When ordered Cs$_2$Ga$_{2.5}$Al$_{0.5}$ (C2) is calculated with DFT-HSE06, the calculated energy gap is 0.56 eV.

When K$_3$ErSi$_2$O$_7$ (P6$_3$/mcm) is calculated with DFT-r2SCAN (remark: 4f levels left out), the calculated energy gap is 4.33 eV.

We ran r2SCAN+U on Fr$_2$LiCeCl$_6$ (Fm$\bar{3}$m) and found that its calculated energy gap is 2.15 eV.

When C24H24CoN6O4 (P-1) is calculated with DFT-HSE06, the calculated energy gap is 3.77 eV.

We ran DFT-r2SCAN on Sr$_2$GdPaO$_6$ (Fm$\bar{3}$m) and found that its calculated energy gap is 3.42 eV.

When MgCrSi$_2$O$_6$ (C2/c) is calculated with DFT-HSE06, the calculated energy gap is 3.62 eV.

We ran DFT-HSE06 on C$_8$H$_{12}$O$_2$ (P$\bar{1}$) and found that its calculated energy gap is 6.74 eV.

When Cs$_3$Sm$_2$BiTe$_6$ (C2/m) is calculated with DFT-HSE06 (remark: 4f levels left out), the calculated energy gap is 2.49 eV.